Simulation summary

Compound & Symmetry & System & Theory & Remark & Result \\
\hline
a-HfO2 on a-In3GaZn2O8 & - & O atom (bonded to 3 Hf at 2.00 to 2.22 Å; 2.8 Å from the defect's centre; 1.9 Å into the amorphous HfO2 from the interface) at an O vacancy (charge 0; 0.7 Å into the amorphous In3GaZn2O8 from the interface) in a stack & PBEsol ΔSCF on HSE06 geometries & atoms' shifts narrowly missed their lab check; one small model of the interface & core-level O 1s binding-energy shift (relative to the same atom without the defect) 0.00 eV; initial-state part of the O 1s shift (relative to the same atom without the defect) 0.08 eV; final-state (screening) part of the O 1s shift (relative to the same atom without the defect) -0.08 eV \\
clean (111) surface of silver & - & O atom (in ClMoO2; bonded to Mo) of the adsorbed product of the step MoO2Cl2 → MoO2Cl* + Cl*, adsorbed at a surface density of 0.87 × 10¹⁴ per cm² & RPBE ΔSCF on r²SCAN+rVV10 geometries & not checked against measurements; the product may have lower forms & core-level O 1s binding-energy shift (relative to O bonded to Mo in gaseous MoO2Cl2, after adding the adsorbate-free surface's work function) -4.02 eV \\
amorphous Ga-Zn oxide (Ga:Zn = 1:1) & - & O atom (of a hydroxyl; neighbours Zn at 1.96 Å (which has 3 O), Zn at 2.13 Å (4 O), Zn at 2.25 Å (4 O); H at 0.984 Å; 0.98 Å from the defect) at an O vacancy holding two H (charge +2; as one H on metal and a hydroxyl; the missing O was bonded to 1 Ga and 2 Zn; nearest metals Ga at 1.7 Å, Zn at 2.1 Å, Zn at 2.1 Å, Zn at 2.9 Å and Zn at 3.8 Å) & r²SCAN ΔSCF & a learned potential made the glass; without the cell's charged background, about 0.2 eV higher per unit of positive charge & core-level O 1s binding-energy shift (relative to its element's mean in the defect-free film) 1.67 eV \\
amorphous In-Zn oxide (In:Zn = 1:1) & - & O atom (of those within 4 Å) whose 1s level changes most at interstitial H (charge -1) & r²SCAN ΔSCF & not checked against measurements; a learned potential made the glass; without the cell's charged background, about 0.2 eV higher per unit of positive charge; some sites may ionize in a larger cell; some sites aren't minima in HSE06; some sites include a lasting rearrangement of the glass; most sites probably have a lower form & core-level O 1s binding-energy shift (relative to its element's mean in the defect-free film, mean over the 7 sites where it's bonded to 1 In and 3 Zn) -0.06 eV \\
hydroxylated hexagonal La2O3(0001) (10.0 OH/nm²) & - & O atom (in CHO2; bonded to C; accepting an H bond from O) of reacted HCOOH (split into CHO2 (on La) and H (on O)), adsorbed at a surface density of 0.83 × 10¹⁴ per cm² & r²SCAN ΔSCF on r²SCAN+rVV10 geometries & not checked against measurements; one of several forms of this termination; the surface is metastable, as it has a lower form; other products may be lower; a little less sure, as it converged slowly & core-level O 1s binding-energy shift (relative to O bonded to C in gaseous HCOOH) -3.73 eV; final-state (screening) part of the O 1s shift (relative to O bonded to C in gaseous HCOOH) -1.80 eV \\
clean amorphous HfO2 surface & - & O atom (bonded to H and C, and to Hf of the surface; donating an H bond to O) of intact adsorbed MeOH, adsorbed at a surface density of 0.84 × 10¹⁴ per cm² & HSE06 ΔSCF on r²SCAN+rVV10 geometries & not checked against measurements; one small patch, and a learned potential made the glass; at best metastable, as a reacted form is lower & core-level O 1s binding-energy shift (relative to O bonded to H and C in gaseous MeOH) -0.20 eV \\
amorphous In-Ga-Zn-O (In:Ga:Zn = 5:1:3) & - & O atom (neighbours Zn at 2.00 Å (which has 4 O), In at 2.11 Å (5 O), Zn at 2.15 Å (4 O), In at 2.22 Å (5 O); 3.76 Å from the defect) at an O vacancy holding one H (charge -1; as H on metal; the missing O was bonded to 2 In and 2 Zn; nearest metals In at 1.6 Å, In at 2.0 Å, Zn at 2.1 Å, Zn at 3.2 Å and Zn at 3.5 Å) & r²SCAN ΔSCF & not checked against measurements; a learned potential made the glass; metals trap two of the electrons, and in HSE06 such forms are almost never as stable as charge +1; without the cell's charged background, about 0.2 eV higher per unit of positive charge & core-level O 1s binding-energy shift (relative to its element's mean in the defect-free film) 0.23 eV \\
amorphous Ga-Zn-O with Ga:Zn = 1:5 & - & O atom (neighbours Zn at 1.88 Å (which has 3 O), Ga at 1.94 Å (4 O), Zn at 2.13 Å (5 O), Zn at 2.15 Å (4 O); 2.12 Å from the defect) at an O vacancy (charge +2; the missing O was bonded to 4 Zn; nearest metals Zn at 1.9 Å, Zn at 2.0 Å, Zn at 2.3 Å, Zn at 2.4 Å and Ga at 2.9 Å) & r²SCAN ΔSCF & not checked against measurements; a learned potential made the glass; without the cell's charged background, about 0.2 eV higher per unit of positive charge & core-level O 1s binding-energy shift (relative to its element's mean in the defect-free film) 0.56 eV \\
amorphous In-Ga-Zn oxide (In:Ga:Zn = 2:1:3) & - & O atom (neighbours Ga at 1.86 Å (which has 4 O), Zn at 1.96 Å (4 O), Zn at 2.05 Å (4 O), In at 2.26 Å (6 O)), defect-free, quenched sample 3 & r²SCAN ΔSCF & not checked against measurements; a learned potential made the glass & core-level O 1s binding-energy shift (relative to its element's mean in the defect-free film) 0.61 eV \\
O(2×2)/Ru(0001) surface with hcp-site O at 1/4 ML coverage & - & O atom (bonded to S, and to Ru of the surface) of intact adsorbed SOCl2, adsorbed at a surface density of 0.99 × 10¹⁴ per cm² & RPBE ΔSCF on r²SCAN+rVV10 geometries & not checked against measurements; at best metastable, as a reacted form is lower & core-level O 1s binding-energy shift (relative to O bonded to S in gaseous SOCl2, after adding the adsorbate-free surface's work function) -2.28 eV \\
a-HfO2 on a-Al2O3 & - & O atom (bonded to 1 H at 1.02 Å and 2 Al at 1.77 to 1.83 Å; bonded to the added H; 4.1 Å into the amorphous Al2O3 from the interface) at interstitial H (charge +1; 4.9 Å into the amorphous Al2O3 from the interface) in a stack & PBEsol ΔSCF on HSE06 geometries & atoms' shifts narrowly missed their lab check; one small model of the interface & core-level O 1s binding-energy shift (relative to the same atom without the defect) 1.38 eV; initial-state part of the O 1s shift (relative to the same atom without the defect) 1.17 eV; final-state (screening) part of the O 1s shift (relative to the same atom without the defect) 0.21 eV \\
SiO2 on Si0.75Ge0.25(110) pseudomorphic to Si & - & O atom (bonded to 1 P at 1.61 Å and 1 Si at 1.63 Å with an angle of 152°; bonded to the added P; 1.8 Å into the amorphous SiO2 from the interface) at a Si dangling bond (backed by two O and one Si) with P in place of the Si (charge 0; 1.5 Å into the amorphous SiO2 from the interface) in a stack & HSE06 ΔSCF & atoms' shifts narrowly missed their lab check; one small model of the interface & core-level O 1s binding-energy shift (relative to the same atom without the defect) 0.12 eV \\
SiO2 on (001) silicon & - & O atom (bonded to 2 Si at 1.60 to 1.66 Å with an angle of 136°; 3.3 Å from the defect's centre; 0.6 Å into the Si from the interface) at a Si dangling bond (backed by three Si, a model of the Pb1 centre) with P in place of the Si (charge 0; 0.6 Å into the Si from the interface) in a stack & PBEsol ΔSCF on HSE06 geometries & atoms' shifts narrowly missed their lab check; one small model of the interface; includes this model's interface dipole & core-level O 1s binding-energy shift (relative to the mean line inside the amorphous SiO2 without the defect) -1.44 eV; initial-state part of the O 1s shift (relative to the mean line inside the amorphous SiO2 without the defect) -0.12 eV; final-state (screening) part of the O 1s shift (relative to the mean line inside the amorphous SiO2 without the defect) -1.32 eV \\
alpha-quartz silica & P3_221, no. 154 & (Li_{i} + Ge_{Si}) complex, charge -1, atom: O with 1 Si at 1.59 Å, 1 Li at 1.92 Å and 1 Ge at 1.94 Å, 1.7 Å from the defect & PBEsol ΔSCF on r²SCAN geometries & such values missed their lab check & core-level O 1s binding-energy shift (relative to the perfect crystal) -2.36 eV \\
HfO2/SiO2/(001) Si heterostructure & - & O atom (bonded to 2 Si at 1.61 to 1.65 Å with an angle of 135°; 2.6 Å from the defect's centre; 0.6 Å into the Si from the Si/SiO2 interface at the channel's upper face) at interstitial O (charge 0; 1.4 Å into the amorphous SiO2 from the Si/SiO2 interface at the channel's upper face) in a stack & PBEsol ΔSCF on HSE06 geometries & atoms' shifts narrowly missed their lab check; one small model of the interface; atoms move off their sites & core-level O 1s binding-energy shift (relative to the same atom without the defect) -0.66 eV; initial-state part of the O 1s shift (relative to the same atom without the defect) -0.23 eV; final-state (screening) part of the O 1s shift (relative to the same atom without the defect) -0.43 eV \\
relaxed Si0.25Ge0.75(001) capped with SiO2 & - & O atom (bonded to 2 Si at 1.62 to 1.68 Å with an angle of 161°; 3.4 Å from the defect's centre; 1.8 Å into the amorphous SiO2 from the interface) at a Ge dangling bond (backed by two Ge and one Si) (charge -1; 0.1 Å into the Si0.25Ge0.75 from the interface) in a stack & HSE06 ΔSCF & atoms' shifts narrowly missed their lab check; one small model of the interface; the alloy is an ordered stand-in & core-level O 1s binding-energy shift (relative to the same atom without the defect) -0.76 eV \\
a-Al2O3/(-201) β-Ga2O3 heterostructure & - & O atom (bonded to 1 H at 1.00 Å and 2 Al at 1.76 to 1.80 Å; bonded to the added H; 1.2 Å into the amorphous Al2O3 from the interface) at an O vacancy with added H (charge +3; 1.6 Å into the amorphous Al2O3 from the interface) in a stack & HSE06 ΔSCF & atoms' shifts narrowly missed their lab check; one small model of the interface; the glass has partly ordered; includes a wider rearrangement of the stack; atoms move off their sites; the passivant doesn't stay bonded at the defect & core-level O 1s binding-energy shift (relative to the same atom without the defect) 2.61 eV \\
hydroxylated rutile SnO2(110) with 4.7 terminal and 4.7 bridging OH per nm² & - & O atom (in C2H3O2; bonded to C; accepting an H bond from O) of the adsorbed product of the step OH* + AcOH → OAc* + H2O, adsorbed at a surface density of 0.78 × 10¹⁴ per cm² & r²SCAN ΔSCF on r²SCAN+rVV10 geometries & not checked against measurements; the product may have lower forms & core-level O 1s binding-energy shift (relative to O bonded to C in gaseous AcOH) -1.13 eV; initial-state part of the O 1s shift (relative to O bonded to C in gaseous AcOH) 0.49 eV; final-state (screening) part of the O 1s shift (relative to O bonded to C in gaseous AcOH) -1.62 eV \\
amorphous In-Ga-Zn oxide (In:Ga:Zn = 10:1:1) & - & O atom (neighbours In at 2.06 Å (which has 5 O), In at 2.09 Å (6 O), In at 2.09 Å (6 O); 2.95 Å from the defect) at an O vacancy (charge 0; the missing O was bonded to 4 In; nearest metals In at 1.7 Å, In at 2.0 Å, In at 2.5 Å, In at 2.9 Å and Zn at 3.7 Å) & r²SCAN ΔSCF & not checked against measurements; a learned potential made the glass & core-level O 1s binding-energy shift (relative to its element's mean in the defect-free film) 0.01 eV \\
cubic Y2O3 & Ia-3 & Al on Y's site next to Si on Y's site, charge +1, on the Y site with 6 O at 2.28 Å and the Y site with 6 O at 2.25 to 2.33 Å, atom: O with 1 Si at 1.66 Å and 2 Y at 2.42 to 2.47 Å, 1.7 Å from the defect & r²SCAN ΔSCF & such values missed their lab check & core-level O 1s binding-energy shift (relative to the perfect crystal) 0.80 eV; initial-state part of the O 1s shift (relative to the perfect crystal) 0.42 eV; final-state (screening) part of the O 1s shift (relative to the perfect crystal) 0.38 eV \\
amorphous In-Ga oxide (In:Ga = 1:2) & - & O atom (neighbours Ga at 1.84 Å (which has 4 O), Ga at 1.89 Å (5 O), Ga at 1.95 Å (4 O); 3.61 Å from the defect) at an O vacancy with one H 3.6 Å away (charge -1; as H on metal; the missing O was bonded to 1 In and 2 Ga; the metals nearest to the vacant site are In at 1.5 Å, Ga at 1.7 Å, In at 2.5 Å, Ga at 3.0 Å and Ga at 3.3 Å) & r²SCAN ΔSCF & not checked against measurements; a learned potential made the glass; metals trap two of the electrons, and in HSE06 such forms are almost never as stable as charge +1; without the cell's charged background, about 0.2 eV higher per unit of positive charge & core-level O 1s binding-energy shift (relative to its element's mean in the defect-free film) -0.17 eV \\
amorphous In-Ga-Zn-O (In:Ga:Zn = 2:3:1) & - & O atom (neighbours Ga at 1.95 Å (which has 5 O), In at 2.09 Å (4 O), In at 2.32 Å (5 O), In at 2.39 Å (6 O); 2.66 Å from the defect) at an O vacancy holding one H (charge +1; as H on metal; the missing O was bonded to 2 In and 2 Ga; nearest metals Ga at 1.9 Å, Ga at 2.2 Å, In at 2.4 Å, In at 2.4 Å and Zn at 3.5 Å) & LAK ΔSCF on r²SCAN geometries & not checked against measurements; a learned potential made the glass; without the cell's charged background, about 0.2 eV higher per unit of positive charge & core-level O 1s binding-energy shift (relative to its element's mean in the defect-free film) 0.03 eV \\
amorphous In-Ga-Zn-O (In:Ga:Zn = 1:1:4) & - & O atom (neighbours Ga at 1.86 Å (which has 4 O), Zn at 1.93 Å (4 O), In at 2.13 Å (3 O); 2.64 Å from the defect) at an O vacancy (charge 0; the missing O was bonded to 1 In and 2 Zn; nearest metals Zn at 1.6 Å, Zn at 1.7 Å, In at 1.8 Å, Zn at 2.8 Å and In at 3.0 Å) & HSE06 ΔSCF on r²SCAN geometries & not checked against measurements; a learned potential made the glass & core-level O 1s binding-energy shift (relative to its element's mean in the defect-free film) -0.45 eV \\
amorphous Al2O3 on amorphous In3GaZn2O8 & - & O atom (bonded to 2 Al at 1.75 to 1.91 Å and 1 In at 2.21 Å; 2.5 Å from the defect's centre; 0.9 Å into the amorphous Al2O3 from the interface) at an O vacancy (charge 0; 0.1 Å into the amorphous In3GaZn2O8 from the interface) in a stack & HSE06 ΔSCF & atoms' shifts narrowly missed their lab check; one small model of the interface; not converged with the cell's size & core-level O 1s binding-energy shift (relative to the mean line inside the amorphous Al2O3 without the defect) -0.50 eV \\
amorphous In-Ga-O with In:Ga = 1:5 & - & O atom (neighbours Ga at 1.88 Å (which has 3 O), Ga at 1.92 Å (5 O), Ga at 1.93 Å (5 O); 2.91 Å from the defect) at an O vacancy with one H 2.8 Å away (charge -1; as H on metal; the missing O was bonded to 3 Ga; the metals nearest to the vacant site are Ga at 1.5 Å, Ga at 1.7 Å, Ga at 2.2 Å, Ga at 3.2 Å and Ga at 3.3 Å) & r²SCAN ΔSCF & not checked against measurements; a learned potential made the glass; metals trap two of the electrons, and in HSE06 such forms are almost never as stable as charge +1; without the cell's charged background, about 0.2 eV higher per unit of positive charge & core-level O 1s binding-energy shift (relative to its element's mean in the defect-free film) -0.65 eV \\
cuprous oxide (Cu2O) & Pn-3m, no. 224 & (V_{Cu} + Na_{Cu}) complex, charge -1, atom: O with 3 Cu at 1.82 to 1.83 Å and 1 Na at 2.26 Å, 1.7 Å from the defect & HSE06 ΔSCF on r²SCAN geometries & such values missed their lab check & core-level O 1s binding-energy shift (relative to the perfect crystal) -1.51 eV \\
monoclinic-phase (001) HfO2 on top of a-SiO2 & - & O atom (bonded to 1 Si at 1.67 Å and 2 Hf at 2.12 to 2.31 Å; 5.3 Å from the defect's centre; 0.5 Å into the monoclinic HfO2 from the interface) at an O vacancy (charge 0; 1.9 Å into the amorphous SiO2 from the interface) in a stack & PBEsol ΔSCF on HSE06 geometries & atoms' shifts narrowly missed their lab check; one small model of the interface & core-level O 1s binding-energy shift (relative to the mean line inside the monoclinic HfO2 without the defect) 0.89 eV; initial-state part of the O 1s shift (relative to the mean line inside the monoclinic HfO2 without the defect) 0.32 eV; final-state (screening) part of the O 1s shift (relative to the mean line inside the monoclinic HfO2 without the defect) 0.57 eV \\
amorphous In-Ga-Zn oxide (In:Ga:Zn = 3:1:1) & - & O atom (neighbours Ga at 1.91 Å (which has 5 O), In at 2.07 Å (5 O), In at 2.15 Å (6 O)), defect-free, quenched sample 5 & LAK ΔSCF on r²SCAN geometries & not checked against measurements; a learned potential made the glass & core-level O 1s binding-energy shift (relative to its element's mean in the defect-free film) -0.29 eV \\
amorphous In-Ga-Zn-O (In:Ga:Zn = 1:4:1) & - & O atom (neighbours Ga at 1.85 Å (which has 4 O), Ga at 1.98 Å (5 O), In at 2.20 Å (6 O), Zn at 2.24 Å (5 O)), defect-free, melt-quenched sample 3 & HSE06 ΔSCF on r²SCAN geometries & not checked against measurements; a learned potential made the glass & core-level O 1s binding-energy shift (relative to its element's mean in the defect-free film) 0.48 eV \\
polar-oriented GaN with SiO2 overlayers & - & O atom (bonded to 3 Si at 1.76 to 1.79 Å; 2.4 Å from the defect's centre; 1.3 Å into the amorphous SiO2 from the interface at the N face (000-1) of GaN) at an O vacancy (charge +2; 2.7 Å into the amorphous SiO2 from the interface at the N face (000-1) of GaN) in a stack & HSE06 ΔSCF & atoms' shifts narrowly missed their lab check; one small model of the interface & core-level O 1s binding-energy shift (relative to the same atom without the defect) 2.83 eV \\
a-ZrO2 on a-Al2O3 & - & O atom (bonded to 3 Al at 1.80 to 1.85 Å; 4.0 Å from the defect's centre; 2.8 Å into the amorphous Al2O3 from the interface) at an O vacancy (charge +2; 0.5 Å into the amorphous Al2O3 from the interface) in a stack & r²SCAN ΔSCF on HSE06 geometries & atoms' shifts narrowly missed their lab check; one small model of the interface; includes a wider rearrangement of the stack; not converged with the cell's size & core-level O 1s binding-energy shift (relative to the same atom without the defect) 0.62 eV \\
amorphous In-Ga-O with In:Ga = 2:1 & - & O atom (neighbours Ga at 1.92 Å (which has 4 O), In at 2.23 Å (6 O), In at 2.27 Å (5 O), In at 2.40 Å (6 O); 2.77 Å from the defect) at an O vacancy holding one H (charge +1; as H on metal; the missing O was bonded to 1 In and 2 Ga; nearest metals Ga at 1.9 Å, Ga at 2.5 Å, In at 2.6 Å, In at 2.9 Å and Ga at 3.6 Å) & r²SCAN ΔSCF & not checked against measurements; a learned potential made the glass; without the cell's charged background, about 0.2 eV higher per unit of positive charge & core-level O 1s binding-energy shift (relative to its element's mean in the defect-free film) 0.67 eV \\